Simulation summary

r2SCAN gives a Ga atom (bonded to 4 O; 2.69 Å from the defect) at an O vacancy (charge 0; the missing O was bonded to 3 Ga; nearest metals Ga at 1.4 Å, Ga at 1.9 Å, Ga at 2.7 Å, Zn at 3.2 Å and Ga at 3.5 Å) in amorphous Ga-Zn oxide (Ga:Zn = 2:1) (remark: such values missed their lab check; a learned potential made the glass) a gallium-71 quadrupolar coupling C_Q of 42.9 MHz and a quadrupolar asymmetry parameter η_Q of 0.35.
r2SCAN predicts that a Ga atom (bonded to 4 O at 1.82 to 1.92 Å) in amorphous In-Ga oxide (In:Ga = 1:2) (defect-free, quenched sample 8) (remark: such values missed their lab check; a learned potential made the glass) has a gallium-71 quadrupolar coupling C_Q of -14.8 MHz and a quadrupolar asymmetry parameter η_Q of 0.48.
LAK on r2SCAN geometries gives a Ga atom (bonded to 5 O; 3.91 Å from the defect) at an O vacancy with one H 3.9 Å away (charge +1; as H on metal; the missing O was bonded to 3 Ga; the metals nearest to the vacant site are Ga at 1.8 Å, Ga at 2.1 Å, Ga at 2.4 Å, Ga at 2.9 Å and Ga at 3.2 Å) in a-GaZnO (Ga:Zn = 5:1) (remark: such values missed their lab check; a learned potential made the glass; the sign means little, as η is near 1) a gallium-71 quadrupolar coupling C_Q of -19.8 MHz.
LAK on r2SCAN geometries gives a Ga atom (bonded to 5 O; to 6 O without the defect; 3.50 Å from the defect) at interstitial H (charge -1; as a hydroxyl; nearest metals Zn at 2.2 Å, Zn at 2.5 Å, Ga at 2.7 Å, Ga at 2.8 Å and Ga at 3.0 Å) in a-GaZnO (Ga:Zn = 1:1) (remark: such values missed their lab check; a learned potential made the glass; metals trap two of the electrons) a gallium-71 quadrupolar coupling C_Q of 15.1 MHz.
r2SCAN predicts that a Ga atom (bonded to 4 O at 1.81 to 1.89 Å) in a-InGaO (In:Ga = 1:5) (defect-free, quenched sample 7) (remark: such values missed their lab check; a learned potential made the glass) has a gallium-71 quadrupolar coupling C_Q of 33.4 MHz and a quadrupolar asymmetry parameter η_Q of 0.35.
r2SCAN predicts that a Ga atom (bonded to 5 O; 2.00 Å from the defect) at an O vacancy (charge 0; the missing O was bonded to 4 Ga; nearest metals Ga at 2.0 Å, Ga at 2.1 Å, Ga at 2.3 Å, Ga at 2.3 Å and Ga at 3.1 Å) in Ga2O3 in the amorphous state (remark: such values missed their lab check; a learned potential made the glass; the sign means little, as η is near 1) has a gallium-71 quadrupolar coupling C_Q of 19.1 MHz and a quadrupolar asymmetry parameter η_Q of 0.99.
r2SCAN gives a Ga atom (bonded to 4 O; 3.74 Å from the defect) at interstitial H (charge -1; as a hydroxyl; nearest metals Zn at 2.6 Å, In at 2.7 Å, Ga at 3.4 Å, Ga at 3.5 Å and Zn at 3.6 Å) in a-InGaZnO4 (low density, 5.24 g/cc) (remark: such values missed their lab check; a learned potential made the glass; metals trap two of the electrons, and in HSE06 such forms are almost never as stable as charge +1; includes a lasting rearrangement of the glass; the sign means little, as η is near 1) a gallium-71 quadrupolar coupling C_Q of 14.3 MHz and a quadrupolar asymmetry parameter η_Q of 0.94.
r2SCAN gives a Ga atom (bonded to 4 O; 3.86 Å from the defect) at an O vacancy with one H 2.8 Å away (charge -1; as H on metal; the missing O was bonded to 3 In and 1 Ga; the metals nearest to the vacant site are Ga at 1.4 Å, In at 2.0 Å, In at 2.5 Å, In at 3.6 Å and Ga at 3.9 Å) in non-crystalline In–Ga–Zn oxide with [In]:[Ga]:[Zn] = 3:1:1 (remark: such values missed their lab check; a learned potential made the glass; metals trap two of the electrons, and in HSE06 such forms are almost never as stable as charge +1) a gallium-71 quadrupolar coupling C_Q of 9.3 MHz and a quadrupolar asymmetry parameter η_Q of 0.56.